HgCrF5 (No. 15) by r²SCAN+U -> electron density of states mass 0.72 m_e, effective density of conduction states at 300 K 1.5e+19 per cm³, distance to the next conduction band of its spin 1.24 eV, hole mass 38 m_e, hole density of states mass 26 m_e, effective density of valence states at 300 K 3.3e+21 per cm³
PbAlCl5 (C2/c) by r²SCAN+rVV10 -> electron density of states mass 2.7 m_e, effective density of conduction states at 300 K 1.1e+20 per cm³, distance to the next conduction band 0.17 eV, hole mass 0.68 m_e, hole density of states mass 2.4 m_e, effective density of valence states at 300 K 9.5e+19 per cm³